Computed values

At the HSE06 on r2SCAN geometries level, a single Ag impurity in organosilicate low-k glass (SiCOH) with one methyl group for each three Si (EF halfway between the valence and conduction band edges) (remark: not checked against measurements; the glass is a bond-switching model) shows an energetically favored charge state of 1 e.